{"compound": "α-cristobalite SiO2(101) with a surface Si-H density of 4.9 nm⁻²", "system": "reaction Si-H* + Hf(NEtMe)4 → Si-Hf(NEtMe)3* + HNEtMe (Hf(NEtMe)4 = tetrakis(ethylmethylamido)hafnium), 1.63 nm² cell", "method": "r²SCAN+rVV10", "d_TS(H–N) of the bond formed in the reaction [angstrom]": 1.21, "d_TS(Hf–Si) of the bond formed in the reaction [angstrom]": 3.98, "Si–H separation at the saddle point for the bond that breaks [angstrom]": 2.03, "minimum possible magnitude of the transition state's imaginary frequency [cm⁻¹]": 398}